First-principles data

r²SCAN run on HfRhCuGa in F-43m, #216 finished: real part of the dielectric function at 633 nm = 0.93, ε″(633 nm) = 12
r²SCAN run on Mg2In9Sn in P4/mmm finished: calculated band-gap energy = 0.00 eV
r²SCAN run on Sr4Ge3Si in Pmm2, #25 finished: volume = 28.5 Å³ per atom
r2SCAN+rVV10 run on Cs2PdBr3F in Amm2, #38 finished: nearest-neighbour Pd–F distance = 2.04 Å, nearest-neighbour Pd–Br distance = 2.40 Å, nearest-neighbour Cs–F distance = 3.07 Å
r2SCAN shifted to the HSE06 gap run on K2TaVO6 in P4mm, #99 finished: n(E ⊥ c) at 589 nm = 2.53, refractive index along the c axis at 589 nm = 2.18
r²SCAN run on Mn6SiB2 in Immm, #71 finished: average Mn Bader charge = 0.39 e, average Si Bader charge = -0.60 e, average B Bader charge = -0.87 e
r²SCAN run on Y2PtIn3 in Pmm2 finished: real part of the dielectric function at 633 nm = -0.61, ε″(633 nm) = 22
r²SCAN run on La2CuGeN in P21/m finished: Fermi-level DOS projected onto La 5d orbitals (per eV per La atom) = 0.55, Fermi-level DOS projected onto La 4f orbitals (per eV per La atom) = 0.040, Fermi-level DOS projected onto Cu 3d orbitals (per eV per Cu atom) = 0.094, Fermi-level DOS projected onto Ge 4s orbitals (per eV per Ge atom) = 0.006, Fermi-level DOS projected onto Ge 4p orbitals (per eV per Ge atom) = 0.27, Fermi-level DOS projected onto N 2p orbitals (per eV per N atom) = 0.059
r²SCAN run on YRhPd4 in Cmmm, #65 finished: Fermi-level DOS projected onto Y 4d orbitals (per eV per Y atom) = 0.23, Fermi-level DOS projected onto Pd 4d orbitals (per eV per Pd atom) = 0.66, Fermi-level DOS projected onto Rh 4d orbitals (per eV per Rh atom) = 1.25
r2SCAN+U run on MgV3O8 in Cm, #8 finished: b-axis hole effective mass = 2.3 m_0, mh* (∥ a) = 22 m_0
r²SCAN run on Pt6CuIn in P4/mmm, #123 finished: unscreened plasma frequency = 5.65 eV, root mean square (RMS) electron velocity on the Fermi surface = 4.34 ×10⁵ m/s, electrical resistivity times electron MFP = 7.28 ×10⁻¹⁶ Ω m², minimum unscreened plasma frequency = 5.64 eV, max. plasma freq. = 5.67 eV, product of resistivity and electron mean free path along the most favourable axis = 7.26 ×10⁻¹⁶ Ω m²
r2SCAN+rVV10 run on FrMnCmSe3 in Cmcm, #63 finished: total magnetic moment = 0.00 μB per formula unit
r²SCAN run on hexagonal Laves phase HoOs2, osmium-189 Mössbauer spectra finished: average Mössbauer isomer shift with respect to the iridium-189 source = -1.41 mm/s
r²SCAN run on Cu3AsO4 in I-42m, #121 finished: unscreened plasma frequency = 0.98 eV, root mean square (RMS) electron velocity on the Fermi surface = 1.28 ×10⁵ m/s, electrical resistivity times electron MFP = 88.7 ×10⁻¹⁶ Ω m², minimum unscreened plasma frequency = 0.90 eV, max. plasma freq. = 1.02 eV, product of resistivity and electron mean free path along the most favourable axis = 77.4 ×10⁻¹⁶ Ω m²
r2SCAN+rVV10 run on Y6RhSb2 in P-62m, #189 finished: calculated band-gap energy = 0.00 eV
r²SCAN run on SrIn2GeSi in P3m1, #156 (remark: metallic, and in good metals electrons carry most of the heat) finished: Pugh ratio (K/G) = 1.66, speed of sound (longitudinal) = 4.13 km s⁻¹, transverse acoustic velocity = 2.39 km s⁻¹, average acoustic velocity = 2.65 km s⁻¹, characteristic Debye temperature Θ = 265 K, theoretical minimum κL = 0.56 W/m-K
r²SCAN run on NaCaB5O9 in P2_1/c, #14 finished: nearest-neighbour B–O distance = 1.34 Å, nearest-neighbour Na–O distance = 2.33 Å, nearest-neighbour Ca–O distance = 2.39 Å
r²SCAN run on BaPdZnSn2 in P4/nmm, #129 finished: nearest-neighbour Pd–Sn distance = 2.72 Å, nearest-neighbour Zn–Sn distance = 2.81 Å, nearest-neighbour Ba–Sn distance = 3.56 Å
r2SCAN+rVV10 run on AgAu2GeTe4 in I-42m finished: real part of the dielectric function at 633 nm = 4.4, ε″(633 nm) = 5.3
r2SCAN + spin-orbit coupling run on RbKPoSe4 in Cm finished: spin-splitting energy ΔE (VB) = 0.00 meV, magnitude of the conduction-band spin splitting = 25 meV
r2SCAN+rVV10 shifted to the HSE06 gap run on CaMg2BiP in P3m1, #156 finished: n(E ⊥ c) at 589 nm = 3.87, refractive index along the c axis at 589 nm = 3.71
r²SCAN run on BaIrCuGa2 in P4/mmm, #123 finished: calculated band-gap energy (incl. SOC) = 0.00 eV
r²SCAN run on Y3IrAu2 in P4/mmm finished: real part of the dielectric function at 633 nm = -2.9, ε″(633 nm) = 7.1
r2SCAN+rVV10 run on La4SnSbSe2 in P2/m, #10 finished: average La Bader charge = 1.57 e, average Sn Bader charge = -1.75 e, average Sb Bader charge = -1.66 e, average Se Bader charge = -1.43 e
r²SCAN run on FrTlF2 in C2/m finished: b-axis hole effective mass = 0.99 m_0, effective hole mass 8° away from the [10−1] direction = 2.6 m_0, hole effective mass at 27 degrees from the direction perpendicular to the ab plane = 9.0 m_0
r²SCAN run on LaYPd4Ge2 in P-6m2, #187 finished: 4d orbital population per Pd atom (occupied states) = 9.3, palladium 4d band centre (filled states only, Fermi level at zero) = -3.50 eV, 4s orbital population per Ge atom (occupied states) = 1.4, germanium 4s band centre (filled states only, Fermi level at zero) = -9.06 eV, 4p orbital population per Ge atom (occupied states) = 3.0, germanium 4p band centre (filled states only, Fermi level at zero) = -3.14 eV
r²SCAN run on La2Co2Zn in C2/c finished: Fermi-level DOS projected onto La 5d orbitals (per eV per La atom) = 0.53, Fermi-level DOS projected onto La 4f orbitals (per eV per La atom) = 0.061, Fermi-level DOS projected onto Co 3d orbitals (per eV per Co atom) = 0.57, Fermi-level DOS projected onto Zn 3d orbitals (per eV per Zn atom) = 0.008
r²SCAN run on W2CuP3 in C2/m, #12 finished: unscreened plasma frequency = 2.72 eV, root mean square (RMS) electron velocity on the Fermi surface = 3.49 ×10⁵ m/s, electrical resistivity times electron MFP = 24.3 ×10⁻¹⁶ Ω m², minimum unscreened plasma frequency = 2.50 eV, max. plasma freq. = 3.10 eV, product of resistivity and electron mean free path along the most favourable axis = 18.8 ×10⁻¹⁶ Ω m²
r²SCAN run on Ca2Au2ZnIn3 in Cm, #8 finished: modulus of rigidity (G) = 33.1 GPa, Young's modulus of elasticity = 85.1 GPa, Poisson's ratio (μ) = 0.29, ρ_calc = 8.13 g cm⁻³, hydrostatic bulk modulus = 66.2 GPa, universal anisotropy = 0.44
r²SCAN run on Y3Mg3CuAgAu in P-6, #174 finished: imaginary part of the interband dielectric function at 3 eV = 7.2, imaginary part of the interband dielectric function at 5 eV = 5.5
r²SCAN run on RhPdAuSn in F-43m, #216 finished: imaginary part of the interband dielectric function at 0.5 eV = 36, imaginary part of the interband dielectric function at 0.75 eV = 18, imaginary part of the interband dielectric function at 1 eV = 13, imaginary part of the interband dielectric function at 1.25 eV = 14, imaginary part of the interband dielectric function at 1.5 eV = 14, imaginary part of the interband dielectric function at 2 eV = 13
r2SCAN+U run on V3O4F2 in P2_1, #4 finished: density of states effective mass for electrons = 12 m_0, conduction band effective density of states Nc at room temperature = 1.1e+21 cm^-3, energy separation to the next conduction band of the same spin = 0.00 eV, absolute energy difference between the majority- and minority-spin conduction band edges = 1.24 eV, effective mass of holes = 8.2 m_0, mdh* = 7.6 m_0